{"formula": "Ru(acac)3 adsorbed on Ru(10-15) precovered with 4.1 CH3 per nm²", "case": "1.69 nm² cell, acac: acetylacetonate", "xc": "r2SCAN+rVV10//rev-vdW-DF2", "remark": "the same calculation in rev-vdW-DF2 missed its lab check on clean surfaces", "adsorption energy, with more negative values meaning stronger binding [eV]": -3.86, "adsorption energy relative to that on the clean surface (positive = destabilized) [eV]": 2.56}
{"formula": "Al(CH3CH(CH2)CH3)2I adsorbed on Al/Cu-terminated η2-CuAl(001) (axes b < c < a)", "xc": "r2SCAN+rVV10//rev-vdW-DF2", "remark": "the same calculation in rev-vdW-DF2 missed its lab check", "adsorption energy, with more negative values meaning stronger binding [eV]": -2.15, "reaction energy to form it from solid aluminum and gaseous CH4, HI and H2 [eV]": 2.55}
{"formula": "Ir(Me-amd)(CO)2 adsorbed on Ir(111) precovered with 7.4 O per nm²", "case": "1.61 nm² cell, Me-amd: N,N'-dimethylacetamidinate", "xc": "optB88-vdW//rev-vdW-DF2", "remark": "the same calculation in rev-vdW-DF2 missed its lab check on clean surfaces", "adsorption energy, with more negative values meaning stronger binding [eV]": -2.25, "adsorption energy relative to that on the clean surface (positive = destabilized) [eV]": 1.10}
{"formula": "Mo(C6H6)2 adsorbed on bare RuO2(110)", "case": "coverage 0.85 per nm², intact", "xc": "rev-vdW-DF2", "remark": "the same calculation in r2SCAN+rVV10 missed its lab check; partly dissociated, with a bond stretched by over 18%; at best metastable, as a reacted form is lower in r2SCAN+rVV10", "E_ad (negative values indicate attraction to the surface) [eV]": -2.55}
{"formula": "CH4 adsorbed on GaN(0001), with three F for every four top Ga atoms", "case": "coverage 0.95 per nm², intact", "xc": "HSE06-D3//r2SCAN+rVV10", "remark": "not checked against measurements; the slab has an unscreened polarization field; a bond of the surface opens", "E_ad (negative values indicate attraction to the surface) [eV]": -0.32}
{"formula": "CH3CH2I(ads) on Mo(110) with an initial EtCp coverage of 2.3 per nm²", "case": "supercell area of 1.75 nm²", "xc": "optB88-vdW//rev-vdW-DF2", "remark": "the same calculation in rev-vdW-DF2 missed its lab check on clean surfaces", "adsorption energy, with more negative values meaning stronger binding [eV]": -0.85}
{"formula": "SiFI3/C54-TiSi2(131) (Si/Ti-terminated, axis convention a < b < c)", "xc": "optB88-vdW//rev-vdW-DF2", "remark": "the same calculation in rev-vdW-DF2 missed its lab check; an adsorbate has partly split; close to its periodic image, so may depend on the cell's size; some starts fell apart, so it may be short-lived", "adsorption energy, with more negative values meaning stronger binding [eV]": -2.71, "formation energy ΔE_f with respect to gaseous HF, SiH4, HI and H2 [eV]": -5.98}
{"formula": "RuO4 on Ru/Si-terminated RuSi(110) (CsCl type) with 14.4 Si/nm² precoverage", "case": "supercell area of 0.97 nm²", "xc": "r2SCAN+rVV10//rev-vdW-DF2", "remark": "the same calculation in rev-vdW-DF2 missed its lab check on clean surfaces; the surface itself rearranges; the layer rearranges into a higher form than its reference, and a lower one may exist; it may split as it lands", "adsorption energy, with more negative values meaning stronger binding [eV]": -9.18, "adsorption energy relative to that on the clean surface (positive = destabilized) [eV]": -3.74}
{"formula": "O3 on Rh(111) with 9.9 preadsorbed CO per nm²", "case": "supercell area of 1.01 nm²", "xc": "rev-vdW-DF2", "remark": "this method missed its lab check on clean surfaces; it may split as it lands", "adsorption energy, with more negative values meaning stronger binding [eV]": -2.09}
{"formula": "PH3 adsorbed on fluorinated MgO(111), with 13.1 bridging F per nm²", "case": "coverage 1.09 per nm², intact", "xc": "ωB97M-V//r2SCAN+rVV10", "remark": "not checked against measurements", "E_ad (negative values indicate attraction to the surface) [eV]": -0.15}
{"formula": "NF3/monoclinic HfO2(001) adsorption system, bare surface", "case": "molecular adsorption, coverage 0.95 nm⁻²", "xc": "RPBE-D3//r2SCAN+rVV10", "remark": "not checked against measurements; the surface is metastable, as it has a lower form; at best metastable, as a reacted form is lower in r2SCAN+rVV10", "E_ad (negative values indicate attraction to the surface) [eV]": -0.12}
{"formula": "atomic N adsorbed on bare monoclinic ZrO2(001)", "case": "coverage 0.93 per nm²", "xc": "HSE06-D3//r2SCAN+rVV10", "remark": "not checked against measurements; distant slab atoms move, so it may depend on the cell's size; the surface is metastable, as it has a lower form; a bond of the surface opens", "E_ad (negative values indicate attraction to the surface) [eV]": -2.37, "adsorption energy E_ads, with ½ E(N2) as the adsorbate reference [eV]": 2.53}
{"formula": "N2H4 adsorbed on hydroxylated bixbyite In2O3(111), with 3.4 bridging OH per nm²", "case": "coverage 0.56 per nm², intact", "xc": "RPBE-D3//r2SCAN+rVV10", "remark": "not checked against measurements", "E_ad (negative values indicate attraction to the surface) [eV]": -1.15}
{"formula": "Ni(dmap)2 adsorbed on Al/Ni-terminated NiAl(110) precovered with 1.8 dmap per nm²", "case": "1.64 nm² cell, dmap: 1-dimethylamino-2-propoxide", "xc": "rev-vdW-DF2", "remark": "this method missed its lab check on clean surfaces; the search may have missed a lower arrangement of the layer", "adsorption energy, with more negative values meaning stronger binding [eV]": -0.74}
{"formula": "CH3CHCHC(CH3)O adsorbate on Ni2Al3(10-11), Al-terminated", "xc": "optB88-vdW//rev-vdW-DF2", "remark": "the same calculation in rev-vdW-DF2 missed its lab check", "adsorption energy, with more negative values meaning stronger binding [eV]": -3.27, "ΔE_form with CH4, H2O and H2 gases as the energy reference [eV]": 2.03}
{"formula": "N/a-Al2O3 (bare surface)", "case": "adsorbate loading of 0.90 per nm²", "xc": "RPBE-D3//r2SCAN+rVV10", "remark": "not checked against measurements; one small patch, and a learned potential made the glass", "E_ad (negative values indicate attraction to the surface) [eV]": -1.38, "adsorption energy E_ads, with ½ E(N2) as the adsorbate reference [eV]": 3.68}
{"formula": "acetylacetone (enol) adsorbed on hydroxylated tetragonal SrTiO3(001), SrO-ended, with 3.3 OH that bridge two Sr and 3.3 lattice OH per nm²", "case": "coverage 0.83 per nm², intact", "xc": "RPBE-D3//r2SCAN+rVV10", "remark": "not checked against measurements; the real surface's reconstruction is left out; the surface is metastable, as it has a lower form; at best metastable, as a reacted form is lower in r2SCAN+rVV10; a bond of the surface opens", "E_ad (negative values indicate attraction to the surface) [eV]": -1.01}
{"formula": "EtSH adsorbed on bare InAs(110)", "case": "coverage 0.64 per nm², intact", "xc": "HSE06-D3//r2SCAN+rVV10", "remark": "the same calculation in r2SCAN+rVV10 missed its lab check", "E_ad (negative values indicate attraction to the surface) [eV]": -1.09}
{"formula": "Al(acac)(CH3)2 adsorbed on Al/Cu-terminated θ-CuAl2(101)", "case": "acac: acetylacetonate", "xc": "rev-vdW-DF2", "remark": "this method missed its lab check", "adsorption energy, with more negative values meaning stronger binding [eV]": -1.16, "reaction energy to form it from solid aluminum and gaseous CH4, H2O and H2 [eV]": 3.51}
{"formula": "Co(iPr-amd)2 adsorbed on Si-terminated CoSi2(111) precovered with 0.7 iPr-amd per nm²", "case": "1.49 nm² cell, iPr-amd: N,N'-diisopropylacetamidinate", "xc": "rev-vdW-DF2", "remark": "this method missed its lab check on clean surfaces", "adsorption energy, with more negative values meaning stronger binding [eV]": -1.53}
{"formula": "HI* on Pt(111)", "xc": "r2SCAN+rVV10//rev-vdW-DF2", "remark": "the same calculation in rev-vdW-DF2 missed its lab check; some starts fell apart, so it may be short-lived", "adsorption energy, with more negative values meaning stronger binding [eV]": -0.88}
{"formula": "TiCpCl3 adsorbed on Al-terminated Al3Ti(110) precovered with 7.1 CH3 per nm²", "case": "supercell area of 1.4 nm²", "xc": "optB88-vdW//rev-vdW-DF2", "remark": "the same calculation in rev-vdW-DF2 missed its lab check on clean surfaces; an adsorbed state may be short-lived; the layer has a lower arrangement that the search missed; the layer is metastable", "adsorption energy, with more negative values meaning stronger binding [eV]": -0.63}
{"formula": "additional Br atom adsorbed on the Si-terminated (110) surface of Mo3Si carrying 7.4 preadsorbed Br per nm²", "case": "supercell area of 1.35 nm²", "xc": "RPBE//rev-vdW-DF2", "remark": "the same calculation in rev-vdW-DF2 missed its lab check on clean surfaces", "adsorption energy, with more negative values meaning stronger binding [eV]": -1.04, "adsorption energy relative to that on the clean surface (positive = destabilized) [eV]": 1.40}
{"formula": "SiH2Cl2 adsorbed on Si-terminated PtSi(011) (axes b < a < c) precovered with 6.3 Cl per nm²", "case": "supercell area of 1.58 nm²", "xc": "rev-vdW-DF2", "remark": "this method missed its lab check on clean surfaces; the surface itself rearranges", "adsorption energy, with more negative values meaning stronger binding [eV]": -0.28, "adsorption energy relative to that on the clean surface (positive = destabilized) [eV]": 0.08}